crystal	space group	case	method	remark	me* [m₀]
orthorhombic GaBN2	Aem2, No. 39	under an applied pressure of 2 GPa	r2SCAN+rVV10	doubtful	0.79
monoclinic strontium magnesium tin nitride (SrMg3SnN4)	Cm, No. 8	-	LAK	-	0.23